rhombohedral SnBi₂SrS₆(101̄1) surface (R3), terminated by a half-occupied layer of S, with Bi, S and S beneath, from the bulk band edges by HSE06 hybrid DFT => E_vac − E_CBM 4.26 eV
AlICl6 (P21), Al vacancy by r2SCAN+rVV10 with HSE06 band edges => number of unpaired electrons (q = +1) 0.00, number of unpaired electrons (q = 0) 1, number of unpaired electrons (q = -1) 0.00, number of unpaired electrons (q = -2) 1
tetragonal MoLa₂O₆ (I4₁/acd), Moᵢ center by r2SCAN with HSE06 band edges => E(4+/6+) - E_VBM 1.84 eV, E_CBM - E(4+/6+) 2.16 eV, E(3+/4+) - E_VBM 2.17 eV, E_CBM - E(3+/4+) 1.83 eV, E(0/+) - E_VBM 2.97 eV, E_CBM - E(0/+) 1.03 eV
orthorhombic MgBa₂As₂(010) surface (Cmc2₁), Ba-terminated, with As beneath by r2SCAN+rVV10 => theoretical surface electronic gap 1.17 eV
m-ZrO₂, Y_Zr–Mg_Zr complex by HSE06 hybrid DFT => binding energy for EF at midgap (energy cost of separating the pair) -0.25 eV, binding energy for EF at the CBM (energy cost of separating the pair) -0.25 eV, binding energy for neutral defects (energy cost of separating the pair) 0.82 eV
Te2SO7 (Pmn21), Tb on Te's site by r2SCAN+rVV10 with HSE06 band edges (remark: The perfect crystal gains by a distortion that a defect or a carrier set off in another calculation, so it is probably unstable at 0 K, and these numbers are for the undistorted form; 4f levels left out) => E(-/+) - E_VBM 0.92 eV, E_CBM - E(-/+) 3.53 eV
tetragonal GeSiS₄ (I4̄) by r2SCAN with HSE06 band edges => p-type Fermi-level pinning energy relative to the valence band maximum 0.22 eV, n-type pinning energy below the conduction band minimum 0.44 eV
AgZn2AlTe4 (I-42m), (001) surface, ending in half a plane of Zn over 2 Te, from the bulk band edges by r2SCAN+rVV10 => E_vac − E_CBM 3.60 eV